DFT results

Crystal, Symmetry, Theory, Work function φ [eV]
(0001) Nb2Mo3Si2N8 surface, "P-6m2, no. 187", DFT-r2SCAN, 5.9